DFT results

Crystal  Space group  Functional  Wavenumber of the lowest-lying optical phonon at the Brillouin zone centre (negative if imaginary) [cm^-1]
orthorhombic RuNiGe2  #31  PBE  89.82